{"compound": "hydroxylated monoclinic HfO2(001), with 7.6 bridging OH per nm²", "system": "C atom (in C11H24N3Zr; bonded to H and 2 C; one of 4 alike) of reacted ZrCp(NMe2)3 (turned into C11H24N3Zr (with H from the slab, on Hf and O)), coverage 0.95 per nm²", "method": "PBEsol ΔSCF on r2SCAN+rVV10 geometries", "remark": "not checked against measurements; other products may be lower", "C 1s binding energy shift with respect to C bonded to H, 2 C and Zr in the free CpZr(NMe2)3 molecule [eV]": -1.26}
{"compound": "silicon (100) surface in the 2×1 reconstruction with one fluorine atom bonded to each dimer atom", "system": "C atom (bonded to 3 H and N; C-N 1.47 Å; one of 2 alike) of intact adsorbed Sn(NMe2)4, coverage = 0.85/nm2", "method": "PBEsol ΔSCF on r2SCAN+rVV10 geometries", "remark": "not checked against measurements; at best metastable, as a reacted form is lower", "C 1s core-level shift relative to C bonded to 3 H and N in gas-phase Sn(NMe2)4 [eV]": 0.62}
{"compound": "bare hexagonal La2O3(0001) surface", "system": "C atom (bonded to 3 H and N; one of 4 alike) of intact adsorbed SiMe2(NMe2)2, coverage = 0.83/nm2", "method": "HSE06 ΔSCF on r2SCAN+rVV10 geometries", "remark": "not checked against measurements; a little less sure, as it converged slowly", "C 1s BE shift referenced to C attached to 3 H and one N in BDMADMS vapor [eV]": -1.28}
{"compound": "hydroxylated α-Al2O3(0001), with 15.3 bridging OH per nm²", "system": "C atom (in C12H29N3Ta; bonded to 3 H and C; one of 7 alike) of the adsorbed product of the step O-H* + Ta(NtBu)(NEt2)3 → O-Ta(NtBu)(NEt2)2* + HNEt2, coverage 0.73 per nm²", "method": "HSE06 ΔSCF on r2SCAN+rVV10 geometries", "remark": "not checked against measurements; the product may have lower forms", "core-level C 1s binding-energy shift (relative to C bonded to 3 H and C in gaseous Ta(NtBu)(NEt2)3, C-C 1.53 Å) [eV]": -0.99}
{"compound": "clean Co(0001)", "system": "C atom (in CH3; bonded to 3 H, and to 3 Co of the surface; one of 3 alike) of the adsorbed product of the step AlMe* → Al* + Me* (earlier: AlMe3 monomer dissociates at its bond to Me, then the fragment gives Me to the face), coverage = 1.19/nm2", "method": "RPBE ΔSCF on r2SCAN+rVV10 geometries", "remark": "not checked against measurements; the product may have lower forms", "ΔBE(C 1s) vs. C bonded to 3 H and Al in AlMe3(g) (adsorbate-free surface work function added) [eV]": -0.69}
{"compound": "bare W(110)", "system": "C atom (bonded to H and 2 C, and to W of the surface; one of 3 alike) of intact adsorbed aniline, coverage 0.88 per nm²", "method": "PBEsol ΔSCF on r2SCAN+rVV10 geometries", "remark": "not checked against measurements", "core-level C 1s binding-energy shift (relative to C bonded to H and 2 C in gaseous aniline, a mean over 3 such atoms, after adding the adsorbate-free surface's work function) [eV]": -0.66}
{"compound": "am-InGaZnO4 with a surface OH concentration of 6.9 per nm²", "system": "C atom (in C12H33N4Zr; bonded to 3 H and C; one of 4 alike) of reacted Zr(NEtMe)4 (turned into C12H33N4Zr (with H from the slab, on Ga and O)), coverage = 0.43/nm2", "method": "PBEsol ΔSCF on r2SCAN+rVV10 geometries", "remark": "not checked against measurements; one small patch, and a learned potential made the glass; the surface is metastable, as it has a lower form; other products may be lower", "C 1s binding energy shift vs. C bonded to 3 H and C in gas-phase TEMAZ [eV]": -0.52}
{"compound": "clean Mo(110)", "system": "C atom (bonded to H, N and C, and to Mo of the surface; one of 2 alike) of intact adsorbed imidazole, coverage = 0.89/nm2", "method": "PBEsol ΔSCF on r2SCAN+rVV10 geometries", "remark": "not checked against measurements", "core-level C 1s binding-energy shift (relative to C bonded to H, C and N in gaseous imidazole, a mean over 2 such atoms, after adding the adsorbate-free surface's work function) [eV]": -1.59}
{"compound": "SiO2 on the polar faces of 4H-SiC", "system": "C atom (bonded to 1 N at 1.57 Å and 3 Si at 1.90 to 1.94 Å; bonded to the added N; 1.4 Å into the 4H-SiC from the interface at the Si face (0001) of 4H-SiC) at a Si dangling bond (backed by three C) with N in place of the Si (charge 0; 1.1 Å into the 4H-SiC from the interface at the Si face (0001) of 4H-SiC) in a stack", "method": "r2SCAN ΔSCF on HSE06 geometries", "remark": "atoms' shifts narrowly missed their lab check; one small model of the interface", "ΔBE(C 1s) vs. the interior average of defect-free 4H-SiC [eV]": 1.27}
{"compound": "gallium arsenide (GaAs)", "system": "C–Si defect pair (C_As–Si_Ga), charge 0, atom: C with 1 Si at 1.90 Å and 3 Ga at 2.10 Å, part of the defect", "method": "PBEsol ΔSCF on r2SCAN geometries", "remark": "such values missed their lab check; one k-point can split like atoms by about 0.3 eV", "C 1s BE shift referenced to the carbon-on-arsenic defect with charge -1 [eV]": 0.55}
{"compound": "hydroxylated wurtzite ZnO(0001) with a bridging OH density of 5.6 × 10¹⁴ cm⁻²", "system": "C atom (in C3H10NOSn; bonded to 3 H and Sn) of the adsorbed product of the step O-SnMe(NMe2)2* + H2O → O-SnMe(NMe2)(OH)* + HNMe2 (earlier: SnMe(NMe2)3 binds at O-H and loses NMe2 as HNMe2), coverage = 0.92/nm2", "method": "PBEsol ΔSCF on r2SCAN+rVV10 geometries", "remark": "not checked against measurements; the slab has an unscreened polarization field; the product may have lower forms", "core-level C 1s binding-energy shift (relative to C bonded to 3 H and Sn in gaseous SnMe(NMe2)3) [eV]": -2.16}
{"compound": "am-SiO2 with a surface OH concentration of 4.1 per nm²", "system": "C atom (in C7H11NZr; bonded to 3 H and N; one of 2 alike) of the adsorbed product of the step O-H* + O-Zr(C5H5)(NMe2)2* → (O)2Zr(C5H5)(NMe2)* + HNMe2 (earlier: ZrCp(NMe2)3 binds at O-H and loses NMe2 as HNMe2), coverage = 0.69/nm2", "method": "HSE06 ΔSCF on r2SCAN+rVV10 geometries", "remark": "not checked against measurements; one small patch, and a learned potential made the glass; the surface is metastable, as it has a lower form; the product may have lower forms", "XPS chemical shift of C 1s relative to carbon bonded to 3 H and N in gaseous cyclopentadienyl tris(dimethylamino)zirconium [eV]": 0.52}